First-principles data

zircon-type ZrSiO4 [I4_1/amd], interstitial Au diffusion, charge state +1 / r2SCAN / migration energy barrier along the [0 0 1] direction: 0.18 eV / upper-bound estimate of the three-dimensional migration energy barrier: 2.65 eV
Cu2Al2TeSe3 [C2], F on Se's site, site 4c at 0.25 0.26 0.75 / r2SCAN with HSE06 band edges / E_ZPL (hole capture, initial charge -1): 1.38 eV / E_rel (h⁺ capture at q = -1): 0.30 eV / average phonon energy ⟨ħω⟩ for hole trapping at a defect of charge -1: 24 meV / lower bound on the electron–phonon coupling strength (Huang–Rhys S) for hole capture at defect charge -1: 12.7 / classical activation energy for non-radiative capture of a hole by the defect with charge -1: 0.97 eV / luminescence band maximum for radiative capture of a hole by the defect with charge -1: 1.08 eV
AlN, Ga–Ge complex (Ga(Al)–Ge(Al)) / r2SCAN / lowest energy found relative to the nearest-neighbour configuration for defects 4.37 Å apart in charge state +1: 0.01 eV
coesite (SiO2), Si-site Fe, site 8f at 0.22 0.41 0.46 / r2SCAN with HSE06 band edges / zero-phonon transition energy for electron capture by the q = 0 defect: 5.11 eV / lattice relaxation energy for electron capture by the 0 charge state: 1.12 eV / average vibrational quantum for electron capture by a centre of charge 0: 108 meV / lower bound on the HR factor for electron capture at charge 0: 10.3 / configuration-coordinate crossing-point barrier for electron capture by the 0 charge state: 3.58 eV / PL band maximum ħω_max for radiative capture of a CBM electron in charge state 0: 4.00 eV